compound  case  method  remark  result
β-Si3N4(0001) with 6.0 NH2 and 6.0 NH per nm²  reaction N-BCl2* + NH3 → N-BCl(NH2)* + HCl (co-reactant's ligand exchange; following N-H* + BCl3 → N-BCl2* + HCl; the grafted B is bonded to one NH of the surface), 1.50 nm² cell  ωB97M-V//r²SCAN+rVV10  not checked against measurements  adsorption energy before reaction, E(adsorbed) − E(separated) -0.89 eV; reaction energy from separated reactants to separated products -0.10 eV; pre-desorption reaction energy, from separated reactants to adsorbed products -1.15 eV; energy of desorption of the gaseous product 1.06 eV
clean β2(2×4)-reconstructed GaAs(001)  reaction GaCl3(g) → GaCl2* + Cl* (dissociative adsorption) at the two atoms of one dimer (bare As and bare As), dimer of the uppermost layer, lateral cell area of 2.55 nm²  RPBE//r²SCAN+rVV10  not checked against measurements  adsorption energy before reaction, E(adsorbed) − E(separated) -0.67 eV; energy of the product relative to the separated reactants 0.24 eV
amorphous HfO₂ with 6.7 OH/nm²  reaction O-H* + Hf(NMe2)4 → O-Hf(NMe2)3* + HNMe2 (Hf(NMe2)4 = tetrakis(dimethylamido)hafnium) at a full inhibitor layer of trimethoxy(propyl)silane (bound by Si(nPr)(OMe)3 + H* → SiC5H13O2* + CH4O; 2.5 per nm²), supercell area 1.19 nm², p_gas = 10 Pa  transition-state theory on r²SCAN+rVV10  not checked against measurements; an unconfirmed saddle; one patch of a glass that a learned potential made; with estimated vibrations  log10(net TOF / s⁻¹) at 150 °C, without competing reactions -27.0; log10(net TOF / s⁻¹) at 250 °C, without competing reactions -22.9; log10(net TOF / s⁻¹) at 350 °C, without competing reactions -20.1
wurtzite AlN with Zn on 16.7% of the cation sites and Si on 16.7% of the cation sites  (0001) film at +2% biaxial strain, one quasi-random Al32Zn8Si8N48 cell, single domain  LDA  the same calculation in r2SCAN+rVV10 missed its lab check  clamped-film piezoelectric coefficient d33,f along the film normal 5.20 pm/V